DFT results

At the ωB97M-V/SMD//B3LYP-D4 with no outer waters level, aqueous-phase [RuO(HO₂)(O₂)(OH)(H₂O)] (trigonal bipyramidal, triplet, ligand bound by 2 O, protonated at O; ligand, in any protonation state: peroxide) (remark: a ligand is largely a radical, so the oxidation state is only formal) shows an IAO charge on the most positive H of 0.444 e and an unpaired spin population on the Ru atom of 0.53.